DFT results

[ωB97M-V/SMD//B3LYP-D4 with no outer waters] uncharged aqueous species [MoF6(H2O)], capped trigonal prismatic, singlet: lowest Mo–F Wiberg bond index = 0.75, max Wiberg BO for Mo–F bonds = 0.78, molybdenum–water Wiberg bond order (WBO) = 0.33